Experimentally, ScNi2 (Fd-3m) has a = 6.926 Å (C15 Cu2Mg type).
Q: What does DFT-PBE give for ScNi2 [Fd-3m]?
A: The lattice constant a is 6.918 Å.